SnSiCo6Ge4 [P6/mmm] by PET-OMat-S (machine-learned potential) (remark: doubtful: the cell and its end members may not have kept one structure) -> energy relative to the composition-weighted average of SnCo$_{3}$Ge$_{2}$ and SiCo$_{3}$Ge$_{2}$ in their P6/mmm forms 25.15 meV atom⁻¹
Sn$_{2}$Pb$_{2}$Se$_{3}$Te [Pmmm], neutral antisite tellurium on the tin sublattice, pure-element reservoirs, 32-atom supercell by GGA-PBEsol (remark: doubtful) -> E$_{form}$ 1.3 eV
Sn$_{2}$InNi$_{3}$ [P6/mmm], neutral vacant indium site, pure-element reservoirs, 36-atom supercell by r2SCAN+SOC -> E$_{form}$ 2.4 eV
Sn$_{6}$Nb$_{6}$Sr [P6/mmm], neutral vacant tin site (site 2 of 3), supercell of 26 atoms by GGA-PBEsol -> N(E) within ~0.4 eV of E$_{F}$ 0.691 states/eV per atom